Simulation summary

BEEF-vdW run on Ir7Ni3 [C2/m], +2.25% biaxial strain in the (001) plane, other dimensions held (remark: doubtful) finished: magnetic moment = 0.29 μB/atom
r²SCAN run on Ti5VAlC3 [#160], -1% uniaxial strain along [0001] finished: magnetic moment = 0.10 μB/atom